{"compound": "VCuO3", "space_group": "No. 8", "method": "PBEsol", "formation energy per atom [eV per atom]": -1.74}